the reactant complex of the gas-phase protolysis RuO(OH)F3 + H2O → RuO(OH)2F2 + HF, singlet by ωB97X-V => distance between the Ru and F atoms whose bond is broken in the reaction 1.87 angstrom, Mayer bond order (MBO) of the Ru–F bond cleaved during the reaction 0.73, distance between the H and O atoms whose bond is broken in the reaction 0.97 angstrom, Mayer bond order (MBO) of the H–O bond cleaved during the reaction 0.96, Ru-O bond distance (bond that forms during the reaction) 2.41 angstrom, Ru-O MBO (bond formed on reaction) 0.34